DFT results

- Im-3m Li(110) on Pnma NiSi(011), fit 4: r²SCAN+rVV10 interface separation energy 2.59 J m-2, shortest interatomic distance across the interface 2.48 Å, work function of Li minus that of NiSi -1.45 eV
- Pd(100)/monolayer MoSe2 junction: r²SCAN+rVV10 unrelaxed work of adhesion 1.41 J m-2, interlayer distance 2.31 Å, work function Φ of the contact 5.17 eV, vacuum level change (sheet-covered minus bare surface) -0.404 eV
- orthorhombic InVO4(010)/hexagonal MoSe2(0001) heterojunction: r²SCAN+rVV10 with HSE06 band edges valence band offset E_v(InVO4) − E_v(MoSe2) -4.06 eV, conduction band offset E_c(InVO4) − E_c(MoSe2) -0.812 eV
- monoclinic Ba2ZnO3(001) covered by antifluorite Ir2P(100): r²SCAN+rVV10 with HSE06 band edges (remark: this method failed a lab check: a barrier's change between two metals on one substrate) electron injection barrier 1.82 eV, hole injection barrier 2.65 eV
- cubic PtSn2(111) covered by cubic CoGa(111): r²SCAN+rVV10 interface separation energy 2.50 J m-2, shortest interatomic distance across the interface 2.49 Å, work function of CoGa minus that of PtSn2 0.192 eV
- hexagonal LaBr3(10-11)/cubic BaSnO3(100) heterojunction: r²SCAN+rVV10 with HSE06 band edges valence band offset E_v(LaBr3) − E_v(BaSnO3) 0.500 eV, conduction band offset E_c(LaBr3) − E_c(BaSnO3) 2.32 eV
- orthorhombic Gd3GaO6(110) covered by monoclinic AlGa3N4(010) [wurtzite (11-20)]: r²SCAN+rVV10 interface separation energy 1.66 J m-2, shortest interatomic distance across the interface 1.82 Å, dipole-induced potential shift at the interface 1.60 eV
- 4H SiC(0001)A covered by cubic Cs2GeF6(111): r²SCAN+rVV10 shortest interatomic distance across the interface 2.44 Å
- Fm-3m Cu(100) on Pnma CaTiO3(010): r²SCAN+rVV10 (remark: this method failed a lab check: work of separation) interface separation energy 1.13 J m-2
- cubic MgTe2(100) covered by fcc Au(111): r²SCAN+rVV10 with HSE06 band edges (remark: this method failed a lab check: a barrier's change between two metals on one substrate) electron injection barrier 1.02 eV, hole injection barrier 0.720 eV
- cubic Si(100)/rhombohedral BaSnF6(10-10) heterojunction: r²SCAN+rVV10 with HSE06 band edges valence band offset E_v(Si) − E_v(BaSnF6) 7.25 eV, conduction band offset E_c(Si) − E_c(BaSnF6) 0.613 eV
- Ge/SiGe (21.875% Ge) heterojunction (substrate: Si0.125Ge0.875(001)): HSE06+SOC conduction band offset E_c(Si0.78125Ge0.21875) − E_c(Ge) -0.571 eV, valence band offset E_v(Ge) − E_v(Si0.78125Ge0.21875) 0.484 eV, calculated E_g(Ge) 0.707 eV, calculated E_g(Si0.78125Ge0.21875) 0.620 eV